Calculated properties

With r2SCAN meta-GGA, we obtain for the (1 0 0) face of Si₄C₃NF (Pnma) an IP of 7.37 eV.

With r2SCAN+rVV10, we obtain for IrPtSnSiSb (P21) a calculated density of 11.24 g/cm^3, an energy relative to competing phases of 42 meV per atom, a cohesive energy of 5.50 eV per atom and an electronic density of states at the Fermi level N(E_F) of 0.28 per eV per atom.